Calculations on Ga₂TeSe₂ in Cc with r2SCAN+rVV10 yield a vibrational free energy (50 K) of 26 meV/atom, a vibrational free energy (100 K) of 21 meV/atom, a vibrational free energy (200 K) of -3 meV/atom, a vibrational free energy (298 K) of -38 meV/atom, a vibrational free energy (600 K) of -188 meV/atom and a vibrational free energy (1000 K) of -446 meV/atom.
With DFT-r2SCAN, we obtain for SrMg₃C₄O₁₂ in R32 a powder d of 0.97 pm/V, a largest d with pump and harmonic polarised alike of 1.40 pm/V and a Miller ratio of 0.222 pm/V.
Calculations on Zn₃Hf₃N in Fd3̄m (at 600 K) with DFT-r2SCAN yield a median free path (heat carriers) of 16 nm, a median speed (heat carriers) of 2.4 km/s and a median lifetime (heat carriers) of 7.6 ps.
With r2SCAN + SOC, we obtain for hole transport in HgAs₂ in P3̄m1 (remark: The undoped crystal's own electrons and holes change the coefficient by 10 μV/K or more up to 10¹⁸ per cm³ at 300 K, up to 10¹⁹ at 600 K and up to 10²⁰ at 900 K, and the second set's often at heavier doping and lower temperature too. Those values, of which some even have their sign reversed, hang on the gap, and on giving electrons and holes the same relaxation time. r2SCAN usually makes a gap too narrow. HSE06 gives these bands a gap of 0.26 eV) a Seebeck coefficient at 900 K (doping 1e+18 per cm³) of -74 μV/K, a Seebeck coefficient at 900 K (doping 1e+19 per cm³) of -35 μV/K, a Seebeck coefficient at 900 K (doping 1e+20 per cm³) of 148 μV/K and a Seebeck coefficient at 900 K (doping 1e+21 per cm³) of 59 μV/K.